{"formula": "HfZr₃S₃Se₅", "sg": "Cm", "xc": "r2SCAN+D3(BJ)", "mean atomic volume [Å³ per atom]": 24}
{"formula": "BaCuZn₂", "sg": "Cmcm", "case": "(100) biaxial strain, ε = +1%", "xc": "DFT-PBEsol", "mean atomic volume [Å³ per atom]": 22}